Simulation summary

When tetragonal Al4Ir2MoNb (#115) is calculated with HSE12s, the density of states within about 0.2 eV of the Fermi level is 0.266 states/eV per atom. When tetragonal ZnFe6Ge (#123) ((001) in-plane biaxial strain of -1.6%) is calculated with OFR2, the density of states within about 0.2 eV of the Fermi level is 0.450 states/eV per atom, the spin polarisation near the Fermi level is -45.83 % and the largest spin moment on one atom is 2.502 μB. We ran LDA on ε-tantalum mononitride (#189) and found that its density of states within about 0.2 eV of the Fermi level is 0.098 states/eV per atom. When Sc3FeRh2 (P4/mmm) is calculated with GGA-PBEsol, the density of states within about 0.2 eV of the Fermi level is 0.744 states/eV per atom, the spin polarisation near the Fermi level is -29.99 %, the shear modulus (Hill average) is 59.42 GPa, the Young's modulus (Hill average) is 156.4 GPa, the elastic constant C11 is 235.4 GPa and the elastic constant C12 is 100.1 GPa. When monoclinic VZr2CN (#5) is calculated with LDA, the density of states within about 0.2 eV of the Fermi level is 0.467 states/eV per atom. When PdSi2 (I4/mcm) (on the lattice of CoSi2) is calculated with r²SCAN, the density of states within about 0.2 eV of the Fermi level is 0.210 states/eV per atom. We ran LDA on hexagonal GaInTi6 (#187) and found that its density of states within about 0.2 eV of the Fermi level is 0.967 states/eV per atom. When orthorhombic CdZn3Cu2Ru2 (#69) ((001) in-plane biaxial strain of +2%) is calculated with r²SCAN, the density of states within about 0.2 eV of the Fermi level is 0.409 states/eV per atom, the energy relative to the unstrained cell is 8.631 meV/atom and the mean in-plane stress, positive in tension is 4.694 GPa. When SnSi4C (Imm2) is calculated with HSE06, the density of states within about 0.2 eV of the Fermi level is 0.047 states/eV per atom, the shear modulus (Hill average) is 67.36 GPa, the Young's modulus (Hill average) is 166.8 GPa, the Poisson's ratio (Hill average) is 0.238, the Vickers hardness (empirical estimate) is 10.17 GPa and the longitudinal speed of sound in a polycrystal is 7.327 km/s. We ran GGA-PBEsol on TaWRu3 (Cmcm) and found that its density of states within about 0.2 eV of the Fermi level is 0.732 states/eV per atom. When monoclinic Ba2N2F (#15) ((001) in-plane biaxial strain of -1%) is calculated with r²SCAN, the density of states within about 0.2 eV of the Fermi level is 0.362 states/eV per atom, the energy relative to the unstrained cell is 0.863 meV/atom and the mean in-plane stress, positive in tension is -0.791 GPa. When tetragonal In2NAs (#115) is calculated with LDA, the density of states within about 0.2 eV of the Fermi level is 0.196 states/eV per atom and the mean Fermi velocity is 2.956 10⁵ m/s. We ran GGA-PBEsol on hexagonal InMo4B2P (#187) and found that its density of states within about 0.2 eV of the Fermi level is 0.474 states/eV per atom, its shear modulus (Hill average) is 114.5 GPa, its Young's modulus (Hill average) is 289.5 GPa, its elastic constant C11 is 331.0 GPa, its elastic constant C12 is 99.83 GPa and its elastic constant C13 is 161.1 GPa. We ran HSE06 on Sn2CSi (P-6m2) and found that its density of states within about 0.2 eV of the Fermi level is 0.091 states/eV per atom. We ran r2SCAN+SOC on tetragonal NiPd2Sc3 (#123) and found that its density of states within about 0.2 eV of the Fermi level is 0.581 states/eV per atom. We ran SG4 on monoclinic Ba2N2Cl (#15) and found that its density of states within about 0.2 eV of the Fermi level is 0.455 states/eV per atom.